{"compound": "tetragonal BaSrF4", "space_group": "No. 99", "method": "r2SCAN+rVV10", "density [g/cc]": 5.12, "decomposition energy (negative if stable) [meV atom⁻¹]": 70, "cohesive energy [eV per atom]": 5.47}